Calculated properties

r2SCAN + Boltzmann transport with electron-phonon scattering predicts that FeSi-type PtAl (remark: this method missed its lab check on Hall coefficients for a constant mean free path; may not be converged) has an ordinary R$_{H}$ at 295 K (low-field limit, negative if electron-like) of 1.22 ×10⁻¹⁰ m³/C and a Hall mobility limited by electron-phonon scattering at T = 295 K of 5.4 cm2/V·s.
r2SCAN + Boltzmann transport with a constant mean free path gives Zr5ZnSn3 in P63/mcm (r2SCAN structure) (remark: this method missed its lab check; so anisotropic that a polycrystal's value can lie far from the mean) an ordinary low-field Hall coefficient R$_{H}$ for B ∥ a at 295 K (negative for electrons) of -2.36 ×10⁻¹⁰ m³/C, an ordinary Hall resistivity per unit field ρ$_{H}$/B at 295 K for weak B along c (negative for electron-like conduction) of 13.9 ×10⁻¹⁰ m³/C and a directional mean of the ordinary Hall coefficient for ω$_{cτ}$ ≪ 1 at 295 K (R$_{H}$ < 0 for electrons) of 3.06 ×10⁻¹⁰ m³/C.
LAK + Boltzmann transport with a constant mean free path gives LiMgPdSb in No. 216 (geometry optimized at the r²SCAN level) (remark: the same calculation in r2SCAN missed its lab check; the lattice has imaginary phonons at 295 K in one or more functionals) an ordinary R$_{H}$ at 295 K (low-field limit, negative if electron-like) of 6.35 ×10⁻¹⁰ m³/C.
LAK + Boltzmann transport with a constant mean free path gives YNiAl$_{2}$ in No. 63 (r2SCAN-relaxed structure, a < c < b) (remark: the same calculation in r2SCAN missed its lab check; a component's sign depends on the scattering that is assumed; so anisotropic that a polycrystal's value can lie far from the mean) an ordinary low-field Hall coefficient R$_{H}$ for B ∥ a at 295 K (negative for electrons) of -0.726 ×10⁻¹⁰ m³/C, an ordinary R$_{H}$ (B ∥ b, B → 0, 295 K) of 4.84 ×10⁻¹⁰ m³/C, an ordinary Hall resistivity per unit field ρ$_{H}$/B at 295 K for weak B along c (negative for electron-like conduction) of 3.02 ×10⁻¹⁰ m³/C and a directional mean of the ordinary Hall coefficient for ω$_{cτ}$ ≪ 1 at 295 K (R$_{H}$ < 0 for electrons) of 2.38 ×10⁻¹⁰ m³/C.
HSE06 + Boltzmann transport with a constant mean free path predicts that LuB2C in Pbam (r2SCAN structure, axes c < a < b) (remark: the same calculation in r2SCAN missed its lab check; so anisotropic that a polycrystal's value can lie far from the mean) has an ordinary low-field Hall coefficient R$_{H}$ for B ∥ a at 295 K (negative for electrons) of -1.66 ×10⁻¹⁰ m³/C, an ordinary R$_{H}$ (B ∥ b, B → 0, 295 K) of -0.596 ×10⁻¹⁰ m³/C, an ordinary Hall resistivity per unit field ρ$_{H}$/B at 295 K for weak B along c (negative for electron-like conduction) of 0.124 ×10⁻¹⁰ m³/C and a directional mean of the ordinary Hall coefficient for ω$_{cτ}$ ≪ 1 at 295 K (R$_{H}$ < 0 for electrons) of -0.709 ×10⁻¹⁰ m³/C.
LAK + Boltzmann transport with a constant relaxation time predicts that Ca5Ge3 in I4/mcm (r2SCAN structure) (remark: the same calculation in r2SCAN missed its lab check on Hall coefficients for a constant mean free path; the structure isn't fully relaxed; its Fermi surface is small, so slight doping could change this greatly; a component's sign depends on the scattering that is assumed) has an ordinary low-field Hall coefficient R$_{H}$ for B ∥ a at 295 K (negative for electrons) of -208 ×10⁻¹⁰ m³/C, an ordinary Hall resistivity per unit field ρ$_{H}$/B at 295 K for weak B along c (negative for electron-like conduction) of -316 ×10⁻¹⁰ m³/C and a directional mean of the ordinary Hall coefficient for ω$_{cτ}$ ≪ 1 at 295 K (R$_{H}$ < 0 for electrons) of -244 ×10⁻¹⁰ m³/C.
r2SCAN + Boltzmann transport with a constant relaxation time gives antiperovskite Sc3AlC in Pm-3m (r2SCAN structure) (remark: this method missed its lab check on Hall coefficients for a constant mean free path; its Fermi surface is small, so slight doping could change this greatly) an ordinary R$_{H}$ at 295 K (low-field limit, negative if electron-like) of -160 ×10⁻¹⁰ m³/C.
PBEsol + Boltzmann transport with a constant mean free path predicts that Zr5AgPb3 in P63/mcm (r2SCAN structure) (remark: the same calculation in r2SCAN missed its lab check; the mean Hall coefficient's sign depends on the scattering that is assumed; so anisotropic that a polycrystal's value can lie far from the mean) has an ordinary low-field Hall coefficient R$_{H}$ for B ∥ a at 295 K (negative for electrons) of -0.106 ×10⁻¹⁰ m³/C, an ordinary Hall resistivity per unit field ρ$_{H}$/B at 295 K for weak B along c (negative for electron-like conduction) of 6.58 ×10⁻¹⁰ m³/C and a directional mean of the ordinary Hall coefficient for ω$_{cτ}$ ≪ 1 at 295 K (R$_{H}$ < 0 for electrons) of 2.12 ×10⁻¹⁰ m³/C.
HSE06 + Boltzmann transport with a constant relaxation time predicts that BaRh$_{2}$B$_{2}$ in No. 139 (geometry optimized at the r²SCAN level) (remark: the same calculation in r2SCAN missed its lab check on Hall coefficients for a constant mean free path; the mean Hall coefficient's sign depends on the scattering that is assumed) has an ordinary low-field Hall coefficient R$_{H}$ for B ∥ a at 295 K (negative for electrons) of -10.6 ×10⁻¹⁰ m³/C, an ordinary Hall resistivity per unit field ρ$_{H}$/B at 295 K for weak B along c (negative for electron-like conduction) of 16.2 ×10⁻¹⁰ m³/C and a directional mean of the ordinary Hall coefficient for ω$_{cτ}$ ≪ 1 at 295 K (R$_{H}$ < 0 for electrons) of -1.63 ×10⁻¹⁰ m³/C.
PBEsol + Boltzmann transport with a constant relaxation time predicts that HfTe$_{3}$ in No. 11 (geometry optimized at the r²SCAN level, axis convention b < a < c) (remark: the same calculation in r2SCAN missed its lab check on Hall coefficients for a constant mean free path; without dispersion, so weakly bound layers or chains may lie too far apart; so anisotropic that a polycrystal's value can lie far from the mean; numerically unsure, as it hardly conducts in one direction) has a directional mean of the ordinary Hall coefficient for ω$_{cτ}$ ≪ 1 at 295 K (R$_{H}$ < 0 for electrons) of -6.60 ×10⁻¹⁰ m³/C.
LAK + Boltzmann transport with a constant mean free path gives D019 MoIr$_{3}$ (geometry optimized at the r²SCAN level) (remark: the same calculation in r2SCAN missed its lab check; a component's sign depends on the scattering that is assumed) an ordinary low-field Hall coefficient R$_{H}$ for B ∥ a at 295 K (negative for electrons) of -0.406 ×10⁻¹⁰ m³/C, an ordinary Hall resistivity per unit field ρ$_{H}$/B at 295 K for weak B along c (negative for electron-like conduction) of 1.87 ×10⁻¹⁰ m³/C and a directional mean of the ordinary Hall coefficient for ω$_{cτ}$ ≪ 1 at 295 K (R$_{H}$ < 0 for electrons) of 0.354 ×10⁻¹⁰ m³/C.
PBEsol + Boltzmann transport with a constant mean free path predicts that Lu$_{3}$Pd$_{2}$Ga$_{9}$ in No. 71 (r²SCAN geometry, a < b < c setting) (remark: the same calculation in r2SCAN missed its lab check; a component's sign depends on the scattering that is assumed) has an ordinary low-field Hall coefficient R$_{H}$ for B ∥ a at 295 K (negative for electrons) of 2.00 ×10⁻¹⁰ m³/C, an ordinary R$_{H}$ (B ∥ b, B → 0, 295 K) of -4.63 ×10⁻¹⁰ m³/C, an ordinary Hall resistivity per unit field ρ$_{H}$/B at 295 K for weak B along c (negative for electron-like conduction) of 2.60 ×10⁻¹⁰ m³/C and a directional mean of the ordinary Hall coefficient for ω$_{cτ}$ ≪ 1 at 295 K (R$_{H}$ < 0 for electrons) of -0.009 ×10⁻¹⁰ m³/C.
r2SCAN + Boltzmann transport with a constant mean free path gives NaCu$_{4}$S$_{4}$ in No. 164 (geometry optimized at the r²SCAN level) (remark: this method missed its lab check; so anisotropic that a polycrystal's value can lie far from the mean; numerically unsure, as it hardly conducts in one direction) an ordinary low-field Hall coefficient R$_{H}$ for B ∥ a at 295 K (negative for electrons) of 6.63 ×10⁻¹⁰ m³/C, an ordinary Hall resistivity per unit field ρ$_{H}$/B at 295 K for weak B along c (negative for electron-like conduction) of 10.2 ×10⁻¹⁰ m³/C and a directional mean of the ordinary Hall coefficient for ω$_{cτ}$ ≪ 1 at 295 K (R$_{H}$ < 0 for electrons) of 7.81 ×10⁻¹⁰ m³/C.
HSE06 + Boltzmann transport with a constant relaxation time predicts that LaZnSn in No. 194 (geometry optimized at the r²SCAN level) (remark: the same calculation in r2SCAN missed its lab check on Hall coefficients for a constant mean free path; the mean Hall coefficient's sign depends on the scattering that is assumed) has an ordinary low-field Hall coefficient R$_{H}$ for B ∥ a at 295 K (negative for electrons) of 8.60 ×10⁻¹⁰ m³/C, an ordinary Hall resistivity per unit field ρ$_{H}$/B at 295 K for weak B along c (negative for electron-like conduction) of 26.6 ×10⁻¹⁰ m³/C and a directional mean of the ordinary Hall coefficient for ω$_{cτ}$ ≪ 1 at 295 K (R$_{H}$ < 0 for electrons) of 14.6 ×10⁻¹⁰ m³/C.
r2SCAN + Boltzmann transport with a constant relaxation time gives SrAu$_{2}$Al$_{2}$ in No. 129 (geometry optimized at the r²SCAN level) (remark: this method missed its lab check on Hall coefficients for a constant mean free path; the mean Hall coefficient's sign depends on the scattering that is assumed; so anisotropic that a polycrystal's value can lie far from the mean) an ordinary low-field Hall coefficient R$_{H}$ for B ∥ a at 295 K (negative for electrons) of -2.06 ×10⁻¹⁰ m³/C, an ordinary Hall resistivity per unit field ρ$_{H}$/B at 295 K for weak B along c (negative for electron-like conduction) of -0.179 ×10⁻¹⁰ m³/C and a directional mean of the ordinary Hall coefficient for ω$_{cτ}$ ≪ 1 at 295 K (R$_{H}$ < 0 for electrons) of -1.43 ×10⁻¹⁰ m³/C.
r2SCAN + Boltzmann transport with a constant mean free path predicts that Zr$_{2}$Ni$_{2}$Sn in No. 127 (geometry optimized at the r²SCAN level) (remark: this method missed its lab check; the mean Hall coefficient's sign depends on the scattering that is assumed; so anisotropic that a polycrystal's value can lie far from the mean) has an ordinary low-field Hall coefficient R$_{H}$ for B ∥ a at 295 K (negative for electrons) of 0.710 ×10⁻¹⁰ m³/C, an ordinary Hall resistivity per unit field ρ$_{H}$/B at 295 K for weak B along c (negative for electron-like conduction) of 4.57 ×10⁻¹⁰ m³/C and a directional mean of the ordinary Hall coefficient for ω$_{cτ}$ ≪ 1 at 295 K (R$_{H}$ < 0 for electrons) of 2.00 ×10⁻¹⁰ m³/C.
PBEsol + Boltzmann transport with a constant relaxation time predicts that Ti$_{4}$P$_{3}$ in No. 220 (geometry optimized at the r²SCAN level) (remark: the same calculation in r2SCAN missed its lab check on Hall coefficients for a constant mean free path) has an ordinary R$_{H}$ at 295 K (low-field limit, negative if electron-like) of -2.06 ×10⁻¹⁰ m³/C.
LAK + Boltzmann transport with a constant mean free path predicts that monoclinic CoSb$_{2}$ (geometry optimized at the r²SCAN level, axis convention b < a < c) (remark: the same calculation in r2SCAN missed its lab check; its Fermi surface is small, so slight doping could change this greatly; a component's sign depends on the scattering that is assumed) has a directional mean of the ordinary Hall coefficient for ω$_{cτ}$ ≪ 1 at 295 K (R$_{H}$ < 0 for electrons) of 77.0 ×10⁻¹⁰ m³/C.
LAK + Boltzmann transport with a constant mean free path gives LuCu$_{4}$Al$_{8}$ in No. 139 (geometry optimized at the r²SCAN level) (remark: the same calculation in r2SCAN missed its lab check; a component's sign depends on the scattering that is assumed) an ordinary low-field Hall coefficient R$_{H}$ for B ∥ a at 295 K (negative for electrons) of 2.01 ×10⁻¹⁰ m³/C, an ordinary Hall resistivity per unit field ρ$_{H}$/B at 295 K for weak B along c (negative for electron-like conduction) of -1.10 ×10⁻¹⁰ m³/C and a directional mean of the ordinary Hall coefficient for ω$_{cτ}$ ≪ 1 at 295 K (R$_{H}$ < 0 for electrons) of 0.976 ×10⁻¹⁰ m³/C.
LAK + Boltzmann transport with a constant relaxation time predicts that HfPtSi in No. 62 (geometry optimized at the r²SCAN level, axis convention b < a < c) (remark: the same calculation in r2SCAN missed its lab check on Hall coefficients for a constant mean free path; its Fermi surface is small, so slight doping could change this greatly; the mean Hall coefficient's sign depends on the scattering that is assumed) has an ordinary low-field Hall coefficient R$_{H}$ for B ∥ a at 295 K (negative for electrons) of -103 ×10⁻¹⁰ m³/C, an ordinary R$_{H}$ (B ∥ b, B → 0, 295 K) of 56.6 ×10⁻¹⁰ m³/C, an ordinary Hall resistivity per unit field ρ$_{H}$/B at 295 K for weak B along c (negative for electron-like conduction) of 19.2 ×10⁻¹⁰ m³/C and a directional mean of the ordinary Hall coefficient for ω$_{cτ}$ ≪ 1 at 295 K (R$_{H}$ < 0 for electrons) of -9.19 ×10⁻¹⁰ m³/C.
PBEsol + Boltzmann transport with a constant mean free path gives YRh$_{3}$C in No. 221 (geometry optimized at the r²SCAN level) (remark: the same calculation in r2SCAN missed its lab check; the mean Hall coefficient's sign depends on the scattering that is assumed) an ordinary R$_{H}$ at 295 K (low-field limit, negative if electron-like) of -11.5 ×10⁻¹⁰ m³/C.
HSE06 + Boltzmann transport with a constant relaxation time gives Pt$_{2}$NiGe in No. 69 (r²SCAN geometry, a < b < c setting) (remark: the same calculation in r2SCAN missed its lab check on Hall coefficients for a constant mean free path; the mean Hall coefficient's sign depends on the scattering that is assumed) an ordinary low-field Hall coefficient R$_{H}$ for B ∥ a at 295 K (negative for electrons) of 2.06 ×10⁻¹⁰ m³/C, an ordinary R$_{H}$ (B ∥ b, B → 0, 295 K) of 4.35 ×10⁻¹⁰ m³/C, an ordinary Hall resistivity per unit field ρ$_{H}$/B at 295 K for weak B along c (negative for electron-like conduction) of -11.5 ×10⁻¹⁰ m³/C and a directional mean of the ordinary Hall coefficient for ω$_{cτ}$ ≪ 1 at 295 K (R$_{H}$ < 0 for electrons) of -1.71 ×10⁻¹⁰ m³/C.
HSE06 + Boltzmann transport with a constant mean free path predicts that CaPtCd in No. 62 (geometry optimized at the r²SCAN level, axis convention b < a < c) (remark: the same calculation in r2SCAN missed its lab check) has an ordinary low-field Hall coefficient R$_{H}$ for B ∥ a at 295 K (negative for electrons) of 0.244 ×10⁻¹⁰ m³/C, an ordinary R$_{H}$ (B ∥ b, B → 0, 295 K) of -3.44 ×10⁻¹⁰ m³/C, an ordinary Hall resistivity per unit field ρ$_{H}$/B at 295 K for weak B along c (negative for electron-like conduction) of -1.40 ×10⁻¹⁰ m³/C and a directional mean of the ordinary Hall coefficient for ω$_{cτ}$ ≪ 1 at 295 K (R$_{H}$ < 0 for electrons) of -1.53 ×10⁻¹⁰ m³/C.
PBEsol + Boltzmann transport with a constant mean free path predicts that D019 MoRh$_{3}$ in No. 194 (geometry optimized at the r²SCAN level) (remark: the same calculation in r2SCAN missed its lab check) has an ordinary low-field Hall coefficient R$_{H}$ for B ∥ a at 295 K (negative for electrons) of 0.327 ×10⁻¹⁰ m³/C, an ordinary Hall resistivity per unit field ρ$_{H}$/B at 295 K for weak B along c (negative for electron-like conduction) of 2.13 ×10⁻¹⁰ m³/C and a directional mean of the ordinary Hall coefficient for ω$_{cτ}$ ≪ 1 at 295 K (R$_{H}$ < 0 for electrons) of 0.927 ×10⁻¹⁰ m³/C.
LAK + Boltzmann transport with a constant mean free path gives vulcanite CuTe in No. 59 (r²SCAN geometry, a < b < c setting) (remark: the same calculation in r2SCAN missed its lab check; without dispersion, so weakly bound layers or chains may lie too far apart; the lattice has imaginary phonons at 295 K in one or more functionals; so anisotropic that a polycrystal's value can lie far from the mean; numerically unsure, as it hardly conducts in one direction) an ordinary low-field Hall coefficient R$_{H}$ for B ∥ a at 295 K (negative for electrons) of -1.07 ×10⁻¹⁰ m³/C, an ordinary R$_{H}$ (B ∥ b, B → 0, 295 K) of -2.48 ×10⁻¹⁰ m³/C, an ordinary Hall resistivity per unit field ρ$_{H}$/B at 295 K for weak B along c (negative for electron-like conduction) of 1.03 ×10⁻¹⁰ m³/C and a directional mean of the ordinary Hall coefficient for ω$_{cτ}$ ≪ 1 at 295 K (R$_{H}$ < 0 for electrons) of -0.837 ×10⁻¹⁰ m³/C.
HSE06 + Boltzmann transport with a constant relaxation time gives Y$_{5}$S$_{7}$ in No. 12 (structure optimized with r2SCAN, axes chosen so that a > c > b) (remark: the same calculation in r2SCAN missed its lab check on Hall coefficients for a constant mean free path; a component's sign depends on the scattering that is assumed; so anisotropic that a polycrystal's value can lie far from the mean) a directional mean of the ordinary Hall coefficient for ω$_{cτ}$ ≪ 1 at 295 K (R$_{H}$ < 0 for electrons) of -12.4 ×10⁻¹⁰ m³/C.
HSE06 + Boltzmann transport with a constant relaxation time predicts that Ca$_{3}$Ni$_{4}$Ga$_{4}$ in No. 217 (geometry optimized at the r²SCAN level) (remark: the same calculation in r2SCAN missed its lab check on Hall coefficients for a constant mean free path) has an ordinary R$_{H}$ at 295 K (low-field limit, negative if electron-like) of -1.67 ×10⁻¹⁰ m³/C.
r2SCAN with spin–orbit coupling + Boltzmann transport with a constant mean free path gives Mg$_{2}$Tl in No. 189 (geometry optimized at the r²SCAN level) (remark: the same calculation in r2SCAN missed its lab check; a component's sign depends on the scattering that is assumed) an ordinary low-field Hall coefficient R$_{H}$ for B ∥ a at 295 K (negative for electrons) of 1.26 ×10⁻¹⁰ m³/C, an ordinary Hall resistivity per unit field ρ$_{H}$/B at 295 K for weak B along c (negative for electron-like conduction) of -2.53 ×10⁻¹⁰ m³/C and a directional mean of the ordinary Hall coefficient for ω$_{cτ}$ ≪ 1 at 295 K (R$_{H}$ < 0 for electrons) of -0.004 ×10⁻¹⁰ m³/C.
HSE06 + Boltzmann transport with a constant mean free path gives RbAu4In6 in P-6m2 (r2SCAN structure) (remark: the same calculation in r2SCAN missed its lab check) an ordinary low-field Hall coefficient R$_{H}$ for B ∥ a at 295 K (negative for electrons) of 1.75 ×10⁻¹⁰ m³/C, an ordinary Hall resistivity per unit field ρ$_{H}$/B at 295 K for weak B along c (negative for electron-like conduction) of 8.30 ×10⁻¹⁰ m³/C and a directional mean of the ordinary Hall coefficient for ω$_{cτ}$ ≪ 1 at 295 K (R$_{H}$ < 0 for electrons) of 3.93 ×10⁻¹⁰ m³/C.
HSE06 + Boltzmann transport with a constant relaxation time predicts that MoBe12 in I4/mmm (r2SCAN structure) (remark: the same calculation in r2SCAN missed its lab check on Hall coefficients for a constant mean free path; the mean Hall coefficient's sign depends on the scattering that is assumed) has an ordinary low-field Hall coefficient R$_{H}$ for B ∥ a at 295 K (negative for electrons) of 4.13 ×10⁻¹⁰ m³/C, an ordinary Hall resistivity per unit field ρ$_{H}$/B at 295 K for weak B along c (negative for electron-like conduction) of 10.4 ×10⁻¹⁰ m³/C and a directional mean of the ordinary Hall coefficient for ω$_{cτ}$ ≪ 1 at 295 K (R$_{H}$ < 0 for electrons) of 6.23 ×10⁻¹⁰ m³/C.
PBEsol + Boltzmann transport with a constant relaxation time gives LuNiB$_{4}$ in No. 55 (r2SCAN-relaxed structure, c < a < b) (remark: the same calculation in r2SCAN missed its lab check on Hall coefficients for a constant mean free path; the mean Hall coefficient's sign depends on the scattering that is assumed; so anisotropic that a polycrystal's value can lie far from the mean) an ordinary low-field Hall coefficient R$_{H}$ for B ∥ a at 295 K (negative for electrons) of 0.084 ×10⁻¹⁰ m³/C, an ordinary R$_{H}$ (B ∥ b, B → 0, 295 K) of -0.503 ×10⁻¹⁰ m³/C, an ordinary Hall resistivity per unit field ρ$_{H}$/B at 295 K for weak B along c (negative for electron-like conduction) of 2.46 ×10⁻¹⁰ m³/C and a directional mean of the ordinary Hall coefficient for ω$_{cτ}$ ≪ 1 at 295 K (R$_{H}$ < 0 for electrons) of 0.682 ×10⁻¹⁰ m³/C.
PBEsol + Boltzmann transport with a constant mean free path predicts that Heusler Cu$_{2}$HfAl (geometry optimized at the r²SCAN level) (remark: the same calculation in r2SCAN missed its lab check) has an ordinary R$_{H}$ at 295 K (low-field limit, negative if electron-like) of -2.27 ×10⁻¹⁰ m³/C.